Relaxed structures from a DFT study of Sb substituting for Si at the coincidence interface of Pnma NiSi(010) with two sheets of graphene

They can include metastable forms and reference structures, such as a clean host or a free molecule. Learned potentials proposed many of the starting structures, and made any amorphous part.

A periodic cell (C84Ni65SbSi64), relaxed in r2SCAN+rVV10 with the first 58 atoms held:
214
Lattice="5.0979 5.5565 0 -10.1958 11.1131 0 0.3987 -1.5391 21.9629" pbc="T T T"
C 0.135 -0.316 16.065
C -0.919 0.656 16.063
C 1.834 1.535 16.065
C -0.594 2.065 16.065
C 0.781 2.507 16.068
C -3.021 2.595 16.069
C -1.647 3.036 16.068
C 3.533 3.387 16.069
C 1.106 3.917 16.067
C -1.322 4.446 16.077
C 2.48 4.359 16.07
C 0.053 4.889 16.073
C -3.749 4.976 16.093
C -2.375 5.417 16.093
C 2.805 5.77 16.07
C -4.802 5.947 16.101
C 0.378 6.3 16.075
C 1.752 6.742 16.068
C -2.049 6.828 16.102
C -0.675 7.27 16.094
C -4.477 7.357 16.11
C -3.103 7.799 16.105
C -6.905 7.886 16.104
C -5.531 8.328 16.111
C -0.35 8.68 16.095
C -7.959 8.858 16.09
C 1.024 9.122 16.084
C -2.778 9.209 16.11
C -5.206 9.739 16.106
C -1.403 9.651 16.106
C -3.831 10.181 16.111
C -7.634 10.268 16.077
C -6.26 10.71 16.086
C -1.078 11.061 16.106
C -8.687 11.239 16.065
C -3.506 11.59 16.111
C -2.132 12.033 16.112
C -5.935 12.12 16.08
C -4.56 12.562 16.097
C -6.988 13.09 16.068
C -4.235 13.972 16.084
C -5.289 14.943 16.072
Si -0.189 -0.457 19.531
Si -2.741 3.088 19.543
Si 2.358 3.109 19.535
Si -5.304 5.098 19.546
Si -0.199 5.089 19.543
Si -2.754 8.647 19.548
Si -7.851 8.66 19.534
Si -5.306 10.656 19.54
Ni 0.627 1.664 19.604
Ni -1.927 6.532 19.612
Ni 3.173 6.527 19.611
Ni -4.482 7.213 19.619
Ni 0.625 7.204 19.621
Ni -7.029 12.102 19.615
Ni -1.935 12.096 19.614
Ni -4.481 12.772 19.607
Si -0.613 1.016 0.846
Si -3.168 4.696 0.84
Si 1.928 4.713 0.847
Si -5.725 6.562 0.834
Si -0.617 6.558 0.845
Si -8.269 10.271 0.843
Si -3.17 10.256 0.835
Si -5.725 12.133 0.833
Ni -2.3 2.511 0.878
Ni 0.25 3.207 0.879
Ni -7.403 8.073 0.869
Ni -2.302 8.064 0.866
Ni -4.854 8.755 0.863
Ni 0.249 8.75 0.87
Ni -7.402 13.635 0.875
Ni -4.85 14.322 0.869
Si 1.199 1.936 2.528
Si -1.348 3.794 2.523
Ni -4.767 5.287 2.506
Ni 0.336 5.296 2.532
Ni -2.218 5.97 2.508
Ni 2.89 5.982 2.519
Si -3.909 7.465 2.498
Si 1.196 7.478 2.522
Si -1.354 9.34 2.51
Si -6.455 9.358 2.507
Ni -9.858 10.865 2.519
Ni -4.767 10.858 2.495
Ni -7.311 11.543 2.517
Ni -2.218 11.529 2.511
Si -3.901 13.038 2.506
Si -6.449 14.919 2.513
Ni -4.859 8.747 4.146
Si -3.187 10.245 4.15
Si -0.613 1.018 4.189
Ni -2.298 2.518 4.169
Ni 0.252 3.204 4.191
Si -3.174 4.706 4.179
Si 1.949 4.71 4.187
Si -5.718 6.56 4.167
Si -0.64 6.563 4.179
Ni -7.403 8.082 4.153
Ni -2.325 8.06 4.152
Ni 0.239 8.752 4.171
Si -8.265 10.277 4.183
Si -5.704 12.138 4.165
Ni -7.392 13.645 4.174
Ni -4.85 14.327 4.151
Ni -4.782 5.279 5.829
Ni 0.335 5.281 5.804
Ni -2.242 5.97 5.839
Si 1.22 7.483 5.821
Si -1.385 9.326 5.826
Si -6.42 9.378 5.797
Ni -9.862 10.873 5.838
Ni -4.761 10.87 5.836
Ni -2.248 11.524 5.774
Ni -7.292 11.568 5.822
Si -3.915 13.072 5.844
Si 1.225 1.948 5.864
Si -1.377 3.787 5.87
Si 3.786 3.777 5.87
Ni 2.89 5.989 5.851
Si -3.932 7.484 5.862
Si -5.84 6.541 7.41
Si -0.605 6.56 7.449
Ni -7.419 8.15 7.365
Ni 0.239 8.762 7.407
Si -3.173 10.194 7.446
Si -0.639 1.048 7.521
Ni 2.826 2.549 7.545
Ni 0.258 3.193 7.498
Si 1.928 4.71 7.503
Ni -2.325 8.043 7.471
Si -8.261 10.295 7.489
Si -5.689 12.14 7.515
Ni -4.82 14.335 7.528
Ni -2.34 2.579 7.562
Si -3.232 4.781 7.597
Ni -4.901 8.721 7.55
Ni 0.385 -0.208 9.042
Ni -5.018 5.243 8.998
Ni 0.381 5.28 9.017
Ni 2.856 6.064 9.029
Si -1.35 3.879 9.128
Ni -2.073 6.027 9.077
Ni -4.637 10.892 9.069
Ni -7.303 11.538 9.073
Si 1.183 1.899 9.159
Si 3.685 4.029 9.171
Si 1.062 7.426 9.199
Si -6.498 9.487 9.172
Si -3.541 12.979 9.244
Si -1.029 8.668 9.354
Ni -6.423 7.284 9.492
Si -2.249 10.776 9.609
Ni -5.665 13.195 9.592
Sb -3.906 7.55 9.69
C 0.114 -0.365 12.685
C 0.438 1.045 12.688
C 1.813 1.487 12.691
C -1.989 1.574 12.698
C -0.614 2.016 12.693
C 2.137 2.897 12.687
C 3.511 3.341 12.684
C -0.29 3.426 12.705
C 1.084 3.869 12.694
C -1.343 4.398 12.737
C 3.837 4.75 12.685
C 1.408 5.279 12.7
C 2.784 5.721 12.689
C 0.356 6.25 12.735
C 2.056 8.102 12.731
C -9.028 9.777 12.704
C -7.653 10.219 12.725
C -7.33 11.628 12.706
C -5.955 12.07 12.714
C -5.63 13.481 12.69
C -4.253 13.924 12.72
C -2.718 3.955 12.752
C -3.77 4.926 12.798
C -1.018 5.807 12.758
C -3.446 6.335 12.834
C -2.07 6.778 12.806
C -5.872 6.865 12.839
C 0.681 7.659 12.755
C -6.925 7.837 12.796
C -1.747 8.188 12.821
C -0.371 8.63 12.797
C -4.174 8.719 12.848
C -6.601 9.248 12.773
C -2.799 9.16 12.844
C -5.226 9.69 12.8
C -0.047 10.04 12.813
C -2.475 10.57 12.827
C -1.099 11.012 12.835
C -4.901 11.1 12.768
C -3.528 11.543 12.799
C -3.203 12.952 12.773
C -4.499 7.307 12.861
Si 1.61 0.404 21.148
Si -0.928 2.232 21.146
Si -3.484 5.942 21.14
Si 1.618 5.942 21.148
Si -6.042 7.804 21.144
Si -0.935 7.796 21.144
Si -3.489 11.51 21.143
Si -6.032 13.361 21.147
Ni -4.37 3.761 21.151
Ni 0.73 3.763 21.154
Ni -1.82 4.419 21.157
Ni 3.284 4.428 21.159
Ni -9.469 9.331 21.154
Ni -4.378 9.326 21.153
Ni -6.925 9.988 21.151
Ni -1.826 9.981 21.151

A periodic cell (C84Ni65SbSi64), relaxed in r2SCAN+rVV10 with the first 58 atoms held:
214
Lattice="5.0979 5.5565 0 -10.1958 11.1131 0 0.3987 -1.5391 21.9629" pbc="T T T"
C 0.135 -0.316 16.065
C -0.919 0.656 16.063
C 1.834 1.535 16.065
C -0.594 2.065 16.065
C 0.781 2.507 16.068
C -3.021 2.595 16.069
C -1.647 3.036 16.068
C 3.533 3.387 16.069
C 1.106 3.917 16.067
C -1.322 4.446 16.077
C 2.48 4.359 16.07
C 0.053 4.889 16.073
C -3.749 4.976 16.093
C -2.375 5.417 16.093
C 2.805 5.77 16.07
C -4.802 5.947 16.101
C 0.378 6.3 16.075
C 1.752 6.742 16.068
C -2.049 6.828 16.102
C -0.675 7.27 16.094
C -4.477 7.357 16.11
C -3.103 7.799 16.105
C -6.905 7.886 16.104
C -5.531 8.328 16.111
C -0.35 8.68 16.095
C -7.959 8.858 16.09
C 1.024 9.122 16.084
C -2.778 9.209 16.11
C -5.206 9.739 16.106
C -1.403 9.651 16.106
C -3.831 10.181 16.111
C -7.634 10.268 16.077
C -6.26 10.71 16.086
C -1.078 11.061 16.106
C -8.687 11.239 16.065
C -3.506 11.59 16.111
C -2.132 12.033 16.112
C -5.935 12.12 16.08
C -4.56 12.562 16.097
C -6.988 13.09 16.068
C -4.235 13.972 16.084
C -5.289 14.943 16.072
Si -0.189 -0.457 19.531
Si -2.741 3.088 19.543
Si 2.358 3.109 19.535
Si -5.304 5.098 19.546
Si -0.199 5.089 19.543
Si -2.754 8.647 19.548
Si -7.851 8.66 19.534
Si -5.306 10.656 19.54
Ni 0.627 1.664 19.604
Ni -1.927 6.532 19.612
Ni 3.173 6.527 19.611
Ni -4.482 7.213 19.619
Ni 0.625 7.204 19.621
Ni -7.029 12.102 19.615
Ni -1.935 12.096 19.614
Ni -4.481 12.772 19.607
Si -0.617 1.018 0.84
Si -3.17 4.694 0.837
Si 1.928 4.714 0.841
Si -5.722 6.561 0.831
Si -0.616 6.558 0.84
Si -3.173 10.25 0.827
Si -8.273 10.27 0.835
Si -5.726 12.135 0.827
Ni -2.303 2.51 0.87
Ni 0.248 3.208 0.871
Ni -7.404 8.072 0.863
Ni -2.302 8.06 0.859
Ni 0.248 8.75 0.865
Ni -4.855 8.752 0.864
Ni -7.405 13.635 0.871
Ni -4.853 14.323 0.864
Si 1.194 1.939 2.519
Si -1.348 3.787 2.517
Ni -4.769 5.283 2.506
Ni 0.335 5.293 2.52
Ni -2.216 5.965 2.503
Ni 2.888 5.984 2.516
Si -3.906 7.459 2.492
Si 1.196 7.478 2.516
Si -1.356 9.335 2.505
Si -6.459 9.363 2.498
Ni -9.863 10.869 2.511
Ni -4.768 10.858 2.49
Ni -7.318 11.546 2.503
Ni -2.221 11.526 2.492
Si -3.905 13.037 2.495
Si -6.456 14.922 2.506
Ni -7.412 8.079 4.136
Ni -4.861 8.744 4.13
Si -3.185 10.238 4.134
Si -5.717 12.148 4.144
Ni -4.857 14.332 4.137
Si -0.616 1.018 4.186
Ni -2.299 2.513 4.172
Ni 0.25 3.207 4.182
Si -3.169 4.691 4.165
Si 1.942 4.721 4.187
Si -5.733 6.555 4.156
Si -0.632 6.559 4.17
Ni -2.324 8.055 4.15
Ni 0.236 8.745 4.166
Si -8.273 10.281 4.166
Ni -7.401 13.654 4.168
Ni -4.78 5.257 5.798
Ni 0.335 5.281 5.807
Ni -2.24 5.959 5.821
Si -3.934 7.468 5.826
Si 1.219 7.488 5.829
Si -1.393 9.319 5.83
Si -6.427 9.387 5.768
Ni -9.863 10.877 5.832
Ni -4.774 10.875 5.796
Ni -2.263 11.513 5.769
Ni -7.306 11.577 5.8
Si -3.919 13.072 5.821
Si 1.21 1.963 5.867
Si -1.363 3.784 5.863
Si 3.776 3.788 5.86
Ni 2.887 5.994 5.864
Ni -7.405 8.142 7.327
Si -5.856 6.514 7.36
Si -0.616 6.558 7.442
Ni 0.226 8.743 7.412
Si -3.205 10.197 7.419
Si -0.618 1.042 7.521
Ni 2.808 2.553 7.535
Ni 0.25 3.192 7.542
Si 1.909 4.714 7.52
Ni -2.372 8.038 7.463
Ni -4.89 8.678 7.536
Si -8.236 10.284 7.474
Si -5.717 12.159 7.46
Ni -4.816 14.345 7.487
Ni -2.307 2.595 7.563
Si -3.229 4.792 7.595
Ni -5.085 5.157 8.943
Ni 0.404 -0.241 9.029
Ni 0.375 5.329 9.043
Ni 2.889 6.046 9.017
Ni -4.689 10.917 8.986
Si -1.38 3.965 9.133
Ni -2.105 6.158 9.121
Si -4.052 7.202 9.143
Ni -7.282 11.514 9.066
Si 1.203 1.863 9.167
Si 3.688 4.013 9.166
Si 1.18 7.46 9.169
Si -6.45 9.469 9.188
Si -3.513 13.053 9.165
Si -1.01 8.333 9.398
Ni -6.325 7.293 9.464
Ni -5.638 13.192 9.548
Sb -2.345 10.613 9.992
C 0.167 -0.359 12.693
C 0.491 1.05 12.69
C 1.866 1.493 12.7
C -1.937 1.58 12.696
C -0.562 2.022 12.69
C 2.19 2.903 12.691
C 3.564 3.346 12.696
C -0.238 3.432 12.701
C 1.137 3.874 12.691
C -1.29 4.404 12.733
C 3.89 4.756 12.69
C 1.461 5.284 12.697
C 2.836 5.727 12.688
C 0.408 6.255 12.735
C 2.108 8.108 12.732
C -8.975 9.782 12.725
C -7.6 10.225 12.748
C -7.277 11.634 12.726
C -5.577 13.487 12.723
C -2.665 3.961 12.752
C -3.717 4.933 12.803
C -0.966 5.813 12.757
C -3.393 6.342 12.827
C -2.018 6.783 12.809
C 0.733 7.665 12.762
C -6.872 7.844 12.842
C -0.318 8.636 12.826
C -6.547 9.254 12.803
C -5.173 9.696 12.835
C 0.008 10.046 12.848
C -4.849 11.107 12.825
C -5.902 12.076 12.751
C -3.15 12.959 12.833
C -4.201 13.93 12.758
C -5.819 6.873 12.874
C -4.444 7.314 12.857
C -1.694 8.193 12.855
C -4.12 8.723 12.87
C -2.747 9.162 12.907
C -2.422 10.577 12.927
C -1.043 11.02 12.906
C -3.478 11.552 12.886
Si 1.609 0.402 21.144
Si -0.93 2.234 21.142
Ni -4.37 3.76 21.148
Si -3.486 5.94 21.139
Si 1.617 5.941 21.145
Si -6.041 7.804 21.142
Si -0.935 7.797 21.14
Ni -6.925 9.988 21.149
Si -3.49 11.508 21.14
Si -6.034 13.362 21.144
Ni 0.729 3.762 21.151
Ni -1.821 4.419 21.157
Ni 3.284 4.429 21.154
Ni -9.471 9.33 21.152
Ni -4.379 9.325 21.15
Ni -1.827 9.981 21.152

A periodic cell (C84Ni65SbSi64), relaxed in r2SCAN+rVV10 with the first 58 atoms held:
214
Lattice="5.0979 5.5565 0 -10.1958 11.1131 0 0.3987 -1.5391 21.9629" pbc="T T T"
C 0.135 -0.316 16.065
C -0.919 0.656 16.063
C 1.834 1.535 16.065
C -0.594 2.065 16.065
C 0.781 2.507 16.068
C -3.021 2.595 16.069
C -1.647 3.036 16.068
C 3.533 3.387 16.069
C 1.106 3.917 16.067
C -1.322 4.446 16.077
C 2.48 4.359 16.07
C 0.053 4.889 16.073
C -3.749 4.976 16.093
C -2.375 5.417 16.093
C 2.805 5.77 16.07
C -4.802 5.947 16.101
C 0.378 6.3 16.075
C 1.752 6.742 16.068
C -2.049 6.828 16.102
C -0.675 7.27 16.094
C -4.477 7.357 16.11
C -3.103 7.799 16.105
C -6.905 7.886 16.104
C -5.531 8.328 16.111
C -0.35 8.68 16.095
C -7.959 8.858 16.09
C 1.024 9.122 16.084
C -2.778 9.209 16.11
C -5.206 9.739 16.106
C -1.403 9.651 16.106
C -3.831 10.181 16.111
C -7.634 10.268 16.077
C -6.26 10.71 16.086
C -1.078 11.061 16.106
C -8.687 11.239 16.065
C -3.506 11.59 16.111
C -2.132 12.033 16.112
C -5.935 12.12 16.08
C -4.56 12.562 16.097
C -6.988 13.09 16.068
C -4.235 13.972 16.084
C -5.289 14.943 16.072
Si -0.189 -0.457 19.531
Si -2.741 3.088 19.543
Si 2.358 3.109 19.535
Si -5.304 5.098 19.546
Si -0.199 5.089 19.543
Si -2.754 8.647 19.548
Si -7.851 8.66 19.534
Si -5.306 10.656 19.54
Ni 0.627 1.664 19.604
Ni -1.927 6.532 19.612
Ni 3.173 6.527 19.611
Ni -4.482 7.213 19.619
Ni 0.625 7.204 19.621
Ni -7.029 12.102 19.615
Ni -1.935 12.096 19.614
Ni -4.481 12.772 19.607
Si -3.166 4.695 0.842
Si -5.721 6.564 0.833
Si -0.615 6.553 0.849
Si -8.278 10.274 0.846
Si -3.176 10.251 0.832
Si -5.728 12.133 0.838
Si -0.616 1.012 0.853
Ni -2.3 2.508 0.879
Ni 0.25 3.205 0.887
Si 1.929 4.714 0.855
Ni -7.407 8.075 0.873
Ni -2.302 8.059 0.863
Ni 0.252 8.747 0.87
Ni -4.855 8.754 0.866
Ni -7.406 13.636 0.881
Ni -4.857 14.323 0.869
Si 1.196 1.94 2.544
Si -1.349 3.785 2.531
Ni -4.767 5.283 2.507
Ni 0.336 5.291 2.537
Ni -2.216 5.965 2.514
Ni 2.889 5.978 2.536
Si -3.907 7.459 2.497
Si 1.2 7.475 2.524
Si -1.354 9.335 2.503
Si -6.455 9.369 2.501
Ni -9.869 10.864 2.531
Ni -4.767 10.861 2.508
Ni -7.319 11.547 2.52
Ni -2.221 11.528 2.491
Si -3.917 13.044 2.512
Si -6.454 14.908 2.532
Ni -7.403 8.072 4.122
Ni -4.857 8.735 4.14
Si -3.157 10.233 4.133
Si -0.617 1.012 4.213
Ni -2.303 2.519 4.189
Ni 0.246 3.206 4.206
Si -3.177 4.703 4.182
Si 1.944 4.716 4.211
Si -5.728 6.552 4.162
Si -0.632 6.564 4.181
Ni -2.323 8.055 4.157
Ni 0.236 8.75 4.165
Si -8.283 10.261 4.174
Si -5.714 12.149 4.171
Ni -7.401 13.651 4.213
Ni -4.865 14.327 4.19
Ni -4.717 10.811 5.732
Ni -4.791 5.276 5.827
Ni 0.324 5.294 5.82
Ni -2.247 5.975 5.838
Si -6.428 9.347 5.796
Si -1.379 9.31 5.834
Ni -7.351 11.534 5.785
Ni -2.247 11.513 5.799
Si -3.832 13.128 5.85
Si 1.202 1.961 5.892
Si -1.384 3.797 5.881
Si 3.769 3.794 5.93
Ni 2.877 6.005 5.879
Si -3.947 7.483 5.86
Si 1.203 7.506 5.851
Ni -9.868 10.877 5.884
Si -5.869 6.5 7.434
Si -0.656 1.062 7.546
Ni 0.224 3.219 7.525
Si 1.888 4.76 7.545
Si -0.613 6.563 7.473
Ni -2.355 8.034 7.478
Ni -7.388 8.185 7.46
Ni 0.216 8.768 7.458
Si -3.153 10.191 7.486
Ni -2.345 2.606 7.587
Ni 2.736 2.619 7.631
Si -3.222 4.798 7.605
Ni -4.872 8.698 7.606
Si -8.248 10.331 7.593
Sb -5.696 12.031 7.62
Ni -4.79 14.373 7.587
Ni -5.017 5.201 9.031
Ni 0.334 -0.184 9.097
Ni 0.358 5.319 9.079
Ni -2.101 6.139 9.139
Ni 2.852 6.079 9.075
Si -1.386 3.93 9.176
Si 3.671 4.023 9.22
Si -3.985 7.262 9.173
Si 1.083 7.47 9.227
Si 1.061 1.946 9.252
Si -6.425 9.53 9.305
Ni -4.418 10.825 9.299
Ni -7.423 11.561 9.31
Si -1.103 8.524 9.428
Si -3.422 13.012 9.391
Ni -6.245 7.316 9.539
Si -2.139 10.774 9.673
Ni -5.566 13.255 9.8
C 0.203 -0.397 12.709
C 0.527 1.013 12.713
C -1.9 1.543 12.713
C 1.902 1.456 12.714
C -0.526 1.984 12.714
C 2.225 2.866 12.707
C 3.599 3.31 12.698
C -0.201 3.394 12.721
C 1.173 3.837 12.712
C -2.628 3.924 12.741
C -1.254 4.366 12.736
C 3.925 4.719 12.705
C 1.497 5.247 12.713
C 2.873 5.69 12.706
C -0.929 5.775 12.746
C 0.445 6.218 12.734
C 0.77 7.628 12.747
C 2.145 8.07 12.732
C -8.939 9.745 12.725
C -7.564 10.187 12.739
C -7.242 11.597 12.719
C -5.865 12.037 12.719
C -5.54 13.45 12.693
C -4.163 13.893 12.732
C -3.68 4.895 12.762
C -3.356 6.304 12.775
C -1.981 6.746 12.767
C -5.781 6.835 12.797
C -4.407 7.276 12.791
C -6.834 7.807 12.786
C -1.657 8.156 12.784
C -0.282 8.599 12.774
C -4.083 8.686 12.791
C -2.71 9.127 12.8
C -6.511 9.216 12.77
C -5.136 9.658 12.776
C 0.043 10.009 12.779
C -2.385 10.539 12.801
C -1.008 10.982 12.802
C -4.811 11.068 12.762
C -3.438 11.512 12.79
C -3.112 12.921 12.776
Si -0.928 2.23 21.148
Si -3.484 5.941 21.14
Si 1.618 5.94 21.148
Si -6.043 7.804 21.146
Si -0.934 7.795 21.144
Si -3.491 11.511 21.144
Si -6.035 13.36 21.148
Si 1.609 0.405 21.15
Ni -4.37 3.76 21.15
Ni 0.73 3.761 21.156
Ni -1.819 4.417 21.158
Ni 3.284 4.426 21.161
Ni -9.472 9.331 21.156
Ni -4.381 9.327 21.154
Ni -6.927 9.988 21.154
Ni -1.828 9.982 21.157

A slab (C84Ni65SbSi64), relaxed in r2SCAN+rVV10 with the first 58 atoms held:
214
Lattice="5.0979 5.5565 0 -10.1958 11.1131 0 0 0 31.92" pbc="T T F"
C -0.594 2.065 9.863
C 0.781 2.507 9.867
C -1.647 3.036 9.866
C 1.106 3.917 9.866
C -1.322 4.446 9.875
C 2.48 4.359 9.868
C 0.053 4.889 9.871
C -3.749 4.976 9.891
C -2.375 5.417 9.891
C 2.805 5.77 9.868
C -4.802 5.947 9.9
C 4.179 6.213 9.862
C 0.378 6.3 9.873
C 1.752 6.742 9.866
C -2.049 6.828 9.9
C -0.675 7.27 9.892
C -4.477 7.357 9.908
C -3.103 7.799 9.903
C -6.905 7.886 9.902
C 2.077 8.152 9.867
C -5.531 8.328 9.909
C -0.35 8.68 9.893
C -7.959 8.858 9.888
C 1.024 9.122 9.882
C -2.778 9.209 9.908
C -5.206 9.739 9.904
C -1.403 9.651 9.904
C -3.831 10.181 9.909
C -7.634 10.268 9.876
C -6.26 10.71 9.884
C -1.078 11.061 9.904
C -8.687 11.239 9.863
C -3.506 11.59 9.909
C -2.132 12.033 9.91
C -5.935 12.12 9.878
C -8.362 12.648 9.864
C -4.56 12.562 9.895
C -6.988 13.09 9.866
C -4.235 13.972 9.882
C -6.663 14.5 9.867
C -5.289 14.943 9.87
C -4.963 16.354 9.863
Si -2.741 3.088 13.341
Si 2.358 3.109 13.333
Si -0.199 5.089 13.341
Si -2.754 8.647 13.346
Si -7.851 8.66 13.332
Si -5.306 10.656 13.338
Si -0.206 10.655 13.345
Si -5.287 16.213 13.329
Ni 0.627 1.664 13.402
Ni -1.927 6.532 13.411
Ni 3.173 6.527 13.409
Ni -4.482 7.213 13.417
Ni 0.625 7.204 13.419
Ni -7.029 12.102 13.413
Ni -1.935 12.096 13.412
Ni -4.481 12.772 13.406
C 0.393 1.05 6.503
C -0.661 2.023 6.503
C 2.092 2.902 6.503
C -0.335 3.431 6.504
C 1.039 3.875 6.503
C -2.763 3.961 6.511
C -1.389 4.404 6.508
C 3.792 4.754 6.503
C -3.816 4.934 6.516
C 1.364 5.284 6.504
C 2.738 5.727 6.503
C -1.063 5.813 6.511
C -3.491 6.342 6.519
C 0.31 6.257 6.508
C -2.117 6.786 6.517
C -5.919 6.871 6.522
C 3.063 7.136 6.504
C -4.545 7.315 6.522
C 0.636 7.665 6.511
C -6.972 7.844 6.52
C 2.01 8.109 6.508
C -1.792 8.194 6.519
C -0.418 8.638 6.516
C -4.219 8.723 6.522
C -2.845 9.167 6.522
C -6.647 9.252 6.517
C -5.273 9.696 6.52
C -0.093 10.046 6.519
C -7.701 10.226 6.512
C -2.52 10.575 6.522
C -1.146 11.019 6.522
C -4.948 11.105 6.517
C -3.574 11.549 6.52
C -7.375 11.634 6.509
C -6.001 12.078 6.512
C -8.429 12.607 6.505
C -3.248 12.957 6.517
C -5.676 13.486 6.509
C -4.302 13.93 6.512
C -6.73 14.459 6.505
C -3.977 15.338 6.509
C -5.03 16.311 6.505
Si -0.929 2.233 14.946
Si -3.486 5.945 14.945
Si -6.044 7.805 14.947
Si -0.934 7.795 14.945
Si -3.492 11.516 14.948
Si -6.035 13.363 14.947
Ni 0.732 3.764 14.956
Ni -1.822 4.418 14.961
Ni 3.284 4.429 14.958
Si 1.619 5.945 14.952
Ni -4.381 9.329 14.953
Ni 0.728 9.319 14.952
Ni -6.928 9.989 14.955
Ni -1.832 9.982 14.957
Si -8.587 11.521 14.952
Ni -4.372 14.89 14.953
Ni 0.65 1.666 16.648
Si -2.767 3.153 16.608
Si 2.333 3.182 16.622
Si -0.215 5.013 16.615
Ni -1.9 6.522 16.628
Ni 3.203 6.528 16.645
Ni -4.463 7.213 16.637
Ni 0.649 7.205 16.64
Si -7.882 8.737 16.612
Si -2.782 8.712 16.598
Si -5.331 10.594 16.604
Si -0.23 10.58 16.6
Ni -7.004 12.104 16.648
Ni -1.91 12.097 16.64
Ni -4.461 12.785 16.64
Si -5.314 16.14 16.619
Si -0.944 2.242 18.303
Ni 0.741 3.753 18.301
Ni -1.815 4.421 18.279
Ni 3.296 4.442 18.313
Si -3.509 5.916 18.264
Si 1.61 5.935 18.296
Si -6.068 7.832 18.277
Si -0.96 7.801 18.272
Ni -4.376 9.326 18.276
Ni 0.73 9.3 18.272
Ni -6.922 10.009 18.287
Ni -1.83 9.988 18.259
Si -8.602 11.517 18.309
Si -3.516 11.507 18.283
Si -6.051 13.38 18.301
Ni -4.364 14.889 18.305
Si -2.768 3.15 19.942
Ni -1.923 6.511 19.912
Ni -4.469 7.202 19.904
Ni 0.637 7.203 19.932
Si -2.783 8.693 19.905
Si -5.325 10.607 19.943
Si -0.243 10.575 19.919
Ni -1.917 12.101 19.909
Ni 0.654 1.667 19.977
Si 2.344 3.188 19.99
Si -0.228 5.019 19.95
Ni 3.208 6.535 19.975
Si -7.877 8.753 19.972
Ni -6.999 12.119 19.968
Ni -4.457 12.792 19.953
Si -5.304 16.142 20.003
Ni -1.855 9.964 21.54
Ni 0.732 3.761 21.609
Ni -1.847 4.426 21.598
Si -3.543 5.923 21.592
Si 1.61 5.972 21.628
Si -6.031 7.823 21.568
Si -0.994 7.769 21.591
Ni -4.362 9.32 21.572
Ni 0.708 9.279 21.564
Ni -6.898 10.027 21.62
Si -3.494 11.526 21.62
Si -0.957 2.25 21.668
Ni 3.279 4.46 21.681
Si -8.576 11.551 21.688
Si -6.012 13.358 21.68
Ni -4.356 14.905 21.677
Si -0.231 5.055 23.231
Ni -1.985 6.505 23.231
Ni 0.602 7.238 23.22
Si -2.795 8.661 23.215
Si -0.37 10.494 23.176
Ni -1.898 12.131 23.172
Si 2.318 3.144 23.316
Ni -4.484 7.135 23.291
Si -7.792 8.708 23.281
Si -5.266 10.585 23.271
Ni -6.963 12.117 23.335
Ni -4.391 12.784 23.308
Si -5.312 16.241 23.322
Ni 0.622 1.681 23.352
Si -2.871 3.295 23.374
Ni 3.155 6.647 23.378
Ni -4.257 14.943 24.741
Ni 0.758 3.804 24.803
Ni 3.264 4.531 24.764
Ni 0.38 9.182 24.797
Ni -6.805 9.889 24.849
Si -1.031 2.498 24.887
Ni -1.737 4.669 24.905
Si -3.687 5.705 24.94
Ni -4.198 9.339 24.855
Si -6.029 13.623 24.927
Si 1.49 5.938 24.979
Si -5.975 7.872 25.03
Si -3.114 11.422 25.062
Si -0.732 6.97 25.197
Ni -0.855 11.246 25.315
Ni -5.268 11.633 25.334
Si -1.881 9.19 25.454
Sb -8.477 11.642 25.557
